1. PuLa2Ba3Te6 (C2/m, no. 12): r2SCAN+rVV10 magnitude of the Pu spin magnetic moment with spin-orbit coupling 5.21 μB, total spin moment (SOC included) 5.95 μB per formula unit
2. Pd2Rh2Ca3As4 (P-3m1, no. 164): r2SCAN ε1 at 633 nm 0.11, imaginary relative permittivity (2nk) at 633 nm 11
3. Cu2Rb3Br2Cl5 (I4/mmm, no. 139): r2SCAN+U+rVV10 average Bader volume per Rb atom 26.2 Å^3, average Bader volume per Cu atom 10.8 Å^3, average Bader volume per Br atom 40.6 Å^3, average Bader volume per Cl atom 25.8 Å^3
4. Sn2Co6B (Fm-3m, no. 225): r2SCAN modulus of rigidity 60.1 GPa, elastic modulus (E) 161 GPa, Poisson's ratio 0.34, ρ 9.38 g/cm³, inverse volume compressibility 167 GPa, universal anisotropy factor AU 1.5
5. TiURa2O6 (I4/mmm, no. 139): r2SCAN+U per-atom electron population of the occupied U(6d) states 1.8, VBM-referenced center of mass of the occupied U 6d partial DOS -5.11 eV, per-atom electron population of the occupied U(5f) states 2.6, VBM-referenced center of mass of the occupied U 5f partial DOS -2.80 eV, per-atom electron population of the occupied Ti(3d) states 2.1, VBM-referenced center of mass of the occupied Ti 3d partial DOS -2.92 eV
6. Sc2CaS4 (Pnma, no. 62): r2SCAN electron effective mass along the b axis 0.36 m_e, electron effective mass along c 1.1 m_e, electron mass parallel to the a-axis 1.6 m_e
7. PaThCo2O8 (I-4m2, no. 119): r2SCAN+U shifted to the HSE06 gap calculated energy difference ΔE (absorption onset minus band gap) 0.19 eV, photon energy at which the direct absorption coefficient reaches 10 μm⁻¹ 2.35 eV, direct absorption coefficient at 589 nm 0.00 per μm, photovoltaic efficiency limit of a 0.5 μm film from direct optical transitions 14.7 %
8. IrTi4Sb2 (I4/mcm, no. 140): r2SCAN magnitude of the Ti spin magnetic moment with spin-orbit coupling 0.45 μB
9. GaAg2Se3 (Cc, no. 9): HSE06 calculated bandgap energy 0.00 eV
10. GaCa3Si3 (Imm2, no. 44): r2SCAN reflectance at 450 nm 43 %, reflectance at 550 nm 36 %, reflectance at 633 nm 30 %, reflectance at 650 nm 29 %
11. Rb5Fr3H8 (R-3m, no. 166): HSE06 calculated bandgap energy 2.98 eV
12. Ti2PtCuGa2 (P-6m2): r2SCAN average Bader volume per Ti atom 10.7 Å^3, average Bader volume per Pt atom 22.5 Å^3, average Bader volume per Cu atom 15.8 Å^3, average Bader volume per Ga atom 15.1 Å^3